Na2CrF4 [P21/c], (010) surface, 14.0 Å film; r2SCAN+rVV10; valence band maximum below the vacuum level: 2.69 eV
PdSeO₃, 2D slab; MS1; valence band maximum below the vacuum level: 4.89 eV
scheelite GdVO₄, (001) surface plane, d_slab = 5.6 Å; r²SCAN; valence band maximum below the vacuum level: 7.45 eV
IrSbP [P2₁/c, no. 14], (010) surface plane, d_slab = 12.3 Å; HSE; valence band maximum below the vacuum level: 5.15 eV
vacancy-ordered double perovskite Rb₂HfCl₆ [Fm3̄m, no. 225], (111) surface plane, d_slab = 5.8 Å; TM; valence band maximum below the vacuum level: 7.02 eV
InSbS [C2/m, no. 12], 2D slab, 4 layers thick; r2SCAN+D4; valence band maximum below the vacuum level: 5.26 eV
α-cristobalite SiO2 [P41212], (001) surface, 8.8 Å film; optB88-vdW; valence band maximum below the vacuum level: 8.30 eV; vs experiment: SiO2 (amorphous): ionisation energy 9.4 eV
Sn₂O₃, 2D slab; GGA-PBEsol; valence band maximum below the vacuum level: 5.42 eV
CuInS₂ [R3m, no. 160], (112̄0) surface plane, d_slab = 9.7 Å; r²SCAN; valence band maximum below the vacuum level: 4.72 eV; vs experiment: CuInS2 (I-42d): ionisation energy 5.05 eV
In3GaNAs3 [Cm], (010) surface, 10.1 Å film; r²SCAN; valence band maximum below the vacuum level: 5.16 eV
Cu₂MoSe₄, 2D slab; GGA-PBEsol; valence band maximum below the vacuum level: 5.21 eV
Ga₃Al₂PAs₄ [Cm, no. 8], (010) surface plane, d_slab = 8.0 Å; HSE; valence band maximum below the vacuum level: 5.68 eV
In2GaTeSe2, neutral In vacancy (site 1 of 4) in a sheet, 36-atom cell; HSE (remark: doubtful); valence band maximum below the vacuum level: 5.46 eV
Si₂Se, neutral Si vacancy (next to 4 Si) in a sheet, calculated in a cell of 24 atoms; r²SCAN (remark: doubtful); valence band maximum below the vacuum level: 5.25 eV
Li₂CeN₂ [P3̄m1, no. 164], (101̄1) surface plane, d_slab = 10.7 Å; HSE; valence band maximum below the vacuum level: 3.82 eV
In₂GaAlTe₄ [I4̄2m, no. 121], (100) surface plane, d_slab = 16.6 Å; HISS (remark: doubtful: the cells may differ in a second way, such as a distortion that only some of them made, so their differences needn't come from the stated change); valence band maximum below the vacuum level: 5.61 eV
RbClF [I4/mmm, no. 139], (100) surface plane, d_slab = 7.9 Å; HSE; valence band maximum below the vacuum level: 6.13 eV
Ba₂RuO₂Se₂ [C2/m, no. 12], (010) surface plane, d_slab = 4.0 Å; HSE12s; valence band maximum below the vacuum level: 4.46 eV
Ga₂AlAs₃ [C2, no. 5], (100) surface plane, d_slab = 12.0 Å; LDA; valence band maximum below the vacuum level: 5.21 eV
PbCdZn₂Se₄ [I4̄, no. 82], (100) surface plane, d_slab = 12.2 Å; GGA-PBEsol (remark: doubtful: the cells may differ in a second way, such as a distortion that only some of them made, so their differences needn't come from the stated change); valence band maximum below the vacuum level: 5.22 eV
Al₅NP₃As [Imm2, no. 44], (100) surface plane, d_slab = 3.8 Å; rMS-RPBEl; valence band maximum below the vacuum level: 5.27 eV
C₃NH₅Br [P1̄, no. 2], 2D slab, 1-layer-thick film; optPBE-vdW; valence band maximum below the vacuum level: 6.95 eV
In₂AlN₂As [Imm2, no. 44], (100) surface plane, d_slab = 9.2 Å; GGA-PBEsol; valence band maximum below the vacuum level: 5.16 eV
InGa2P2Sb [Imm2], (010) surface, 10.3 Å film; GGA-PBEsol; valence band maximum below the vacuum level: 4.37 eV
alpha-CuAlBr4 [P-42c], (101) surface, 10.0 Å film; HSE12; valence band maximum below the vacuum level: 7.32 eV
GeSi₂O₆ [C2/c, no. 15], (010) surface plane, d_slab = 11.1 Å; vdW-DF3-opt1; valence band maximum below the vacuum level: 6.63 eV
Hf₄ZrSe₈Te₂, neutral Zr-on-Hf antisite defect (site 2 of 4) in a sheet, calculated in a cell of 30 atoms; MS1 (remark: doubtful: the cell may not be fully relaxed); valence band maximum below the vacuum level: 5.07 eV
La₂ScTiO₆ [P2₁/c, no. 14], (010) surface plane, d_slab = 11.3 Å; HSEsol (remark: doubtful: this k-mesh is coarse for a metal); valence band maximum below the vacuum level: 3.68 eV
Ba₂CdAsBi [Cmc2₁, no. 36], (110) surface plane, d_slab = 9.1 Å; HSE; valence band maximum below the vacuum level: 2.83 eV
K₂MgH₃F [Immm, no. 71], (010) surface plane, d_slab = 10.1 Å; HSE; valence band maximum below the vacuum level: 4.17 eV
Zn₅SSe₂Te₂ [I4̄m2, no. 119], (100) surface plane, d_slab = 6.1 Å; GGA-PBEsol; valence band maximum below the vacuum level: 5.15 eV
Co3In2O8 [C2/m], (110) surface, 9.9 Å film; HSE (remark: doubtful); valence band maximum below the vacuum level: 5.66 eV